RPBE on rescaled PBEsol geometries predicts that an open step edge running parallel to [11-2] on Ti-terminated (111) terraces of NTi (space group Fm-3m) (unreconstructed, step height one layer, (375) vicinal with 7.4 Å terraces, most stable edge termination (PBEsol, chemical potentials midway between pure-element limits), minimum-coordination atom Ti with 3 neighbours, 1 extra N atom per period beyond the crystal and its terraces) (remark: the same calculation in r2SCAN+rVV10 missed its lab check; the unreconstructed terrace may be unstable against steps) has a step formation energy per period (chemical potentials midway between the pure elements' limits) of -968 meV, a step formation energy per length (chemical potentials midway between the pure elements' limits) of -184.6 meV/Å, a step formation energy per period (Ti-rich, at pure Ti's chemical potential) of 567 meV and a step formation energy per period (N-rich, at pure N's chemical potential) of -2502 meV.